Ni4Cu in Immm, #71 / r2SCAN / first-neighbor distance r(Ni–Ni): 2.44 Å / first-neighbor distance r(Cu–Cu): 2.47 Å
Cs3RbH4 in I4/mmm, #139 / r2SCAN+rVV10 / distance between the nearest rubidium and hydrogen atoms: 2.97 Å / distance between the nearest cesium and hydrogen atoms: 3.11 Å
EuAg2Al3 in P6/mmm, #191 / r2SCAN / distance between the nearest silver and aluminum atoms: 2.72 Å / distance between the nearest europium and silver atoms: 3.21 Å
Rh3Zn2Sn in P-3m1 / r2SCAN / distance between the nearest rhodium and zinc atoms: 2.58 Å / distance between the nearest rhodium and tin atoms: 2.65 Å
Ti3Ir5 in Cmmm, #65 / r2SCAN / distance between the nearest titanium and iridium atoms: 2.56 Å
Ag3Ni2PtO6 in C2/m, #12 / r2SCAN+U / distance between the nearest platinum and oxygen atoms: 2.00 Å / distance between the nearest nickel and oxygen atoms: 2.03 Å / distance between the nearest silver and oxygen atoms: 2.07 Å
HgCoNpO6 in P-31c, #163 / r2SCAN+U / distance between the nearest cobalt and oxygen atoms: 1.91 Å / distance between the nearest neptunium and oxygen atoms: 2.02 Å / distance between the nearest mercury and oxygen atoms: 2.35 Å
La6GaSn2 in P-62m / r2SCAN / distance between the nearest lanthanum and gallium atoms: 3.14 Å / distance between the nearest lanthanum and tin atoms: 3.35 Å
MgInSn6 in P4/mmm, #123 / r2SCAN / distance between the nearest indium and tin atoms: 3.22 Å / distance between the nearest magnesium and tin atoms: 3.22 Å / first-neighbor distance r(Sn–Sn): 3.22 Å
K2NaPO4 in I-4, #82 / r2SCAN / distance between the nearest phosphorus and oxygen atoms: 1.55 Å / distance between the nearest sodium and oxygen atoms: 2.23 Å / distance between the nearest potassium and oxygen atoms: 2.61 Å
KLiUSe3 in Cmcm / r2SCAN+rVV10 / distance between the nearest lithium and selenium atoms: 2.49 Å / distance between the nearest uranium and selenium atoms: 2.84 Å / distance between the nearest potassium and selenium atoms: 3.30 Å
ZrTi5Ru4 in P4/mmm, #123 / r2SCAN / distance between the nearest titanium and ruthenium atoms: 2.64 Å / distance between the nearest zirconium and titanium atoms: 2.99 Å
TlScSn2Br8 in P-1, #2 / r2SCAN+rVV10 / distance between the nearest scandium and bromine atoms: 2.62 Å / distance between the nearest tin and bromine atoms: 2.73 Å / distance between the nearest thallium and bromine atoms: 3.22 Å
Cs2SnTeS2 in C2/m / r2SCAN+rVV10 / distance between the nearest tin and sulfur atoms: 2.34 Å / distance between the nearest tin and tellurium atoms: 2.68 Å / distance between the nearest cesium and sulfur atoms: 3.38 Å
BaIn2Se4 in Cccm, #66 / r2SCAN+rVV10 / distance between the nearest indium and selenium atoms: 2.57 Å / distance between the nearest barium and selenium atoms: 3.36 Å
Y2InN in P63/mmc, #194 / r2SCAN / distance between the nearest yttrium and nitrogen atoms: 2.44 Å / distance between the nearest yttrium and indium atoms: 3.30 Å
selenium(II) iodide in Fd-3m, #227 / r2SCAN+rVV10 / distance between the nearest selenium and iodine atoms: 2.75 Å
Na2CdGe2Se6 in Cc, #9 / r2SCAN+rVV10 / distance between the nearest germanium and selenium atoms: 2.30 Å / distance between the nearest cadmium and selenium atoms: 2.63 Å / distance between the nearest sodium and selenium atoms: 2.90 Å
tungsten tetraboride in P63/mmc, #194 / r2SCAN / first-neighbor distance r(B–B): 1.72 Å / distance between the nearest tungsten and boron atoms: 2.24 Å
EuTa2O6 in P4/mmm / r2SCAN / distance between the nearest tantalum and oxygen atoms: 1.91 Å / distance between the nearest europium and oxygen atoms: 2.69 Å
C8H8O in P21/c / r2SCAN+rVV10 / distance between the nearest carbon and hydrogen atoms: 1.08 Å / distance between the nearest carbon and oxygen atoms: 1.23 Å / first-neighbor distance r(C–C): 1.39 Å
Sr3LaAu4 in Im-3m, #229 / r2SCAN / distance between the nearest lanthanum and gold atoms: 3.28 Å / distance between the nearest strontium and gold atoms: 3.28 Å
Na2FeH2F8 in C2/m, #12 / r2SCAN+U / distance between the nearest hydrogen and fluorine atoms: 0.98 Å / distance between the nearest iron and fluorine atoms: 1.79 Å / distance between the nearest sodium and fluorine atoms: 2.33 Å
Ag3SiS4 in I-42m, #121 / r2SCAN / distance between the nearest silicon and sulfur atoms: 2.13 Å / distance between the nearest silver and sulfur atoms: 2.52 Å